BaAgSb (P63/mmc) was studied in r2SCAN+rVV10, where its bulk modulus equals 46 GPa.
When CaTiSiO5 (C2/c) is measured, the bulk modulus is 131.4 GPa (titanite A2/a, isothermal, high-pressure A2/a phase, fit to data above 3.6 GPa, K' fixed at 4, high-pressure X-ray diffraction). sphene (CaTiSiO5) (C2/c) was studied in r2SCAN, where its bulk modulus equals 136 GPa.
Ti4PN2 (Cmcm) was studied in r2SCAN, where its bulk modulus equals 214 GPa.
Cs2UO2Cl4 (C2/m) was studied in r2SCAN+rVV10, where its bulk modulus equals 19 GPa.